First-principles data

Formula, Case, Theory, Remark, Average Ti–ligand bond length [angstrom], Minimum bond length around Ti [angstrom], Ti effective coordination number, Maximum displacement of titanium atoms from their ideal sites [angstrom], Average Mg–ligand bond length [angstrom], Minimum bond length around Mg [angstrom]
anatase TiO2 co-doped with 1 Mg and 1 W on Ti sites per 8 formula units, "lowest-energy configuration in the search, zero-stress geometry, symmetry P-42m", r²SCAN+rVV10, not checked against measurements, 1.945, 1.865, 5.9, 0.08, 2.034, 2.015